Calculated properties

At the rev-vdW-DF2 level, SrSbSeF (C2/m) shows an average volume per atom of 24.2 Å³ per atom. At the r²SCAN level, Ni$_2$CsS$_2$ (I4/mmm) shows an average volume per atom of 20.7 Å³ per atom. At the r²SCAN+rVV10 level, PtIrP (F$\bar{4}$3m) shows an average volume per atom of 14.6 Å³ per atom. At the r²SCAN+rVV10 level, CdCsSb (P4/nmm) shows an average volume per atom of 35.9 Å³ per atom. According to PBE, Ta2W5Ru (P4/mmm) has an average volume per atom of 16.3 Å³ per atom. According to r²SCAN+D4, iodine(V) oxide (I$_2$O$_5$) (Pbcn) has an average volume per atom of 15.2 Å³ per atom. At the r²SCAN+D3 level, HF$_4$N (Cmc2$_1$) shows an average volume per atom of 12.3 Å³ per atom. According to r²SCAN+rVV10, Cs2TeSeS (Cc) has an average volume per atom of 37.0 Å³ per atom.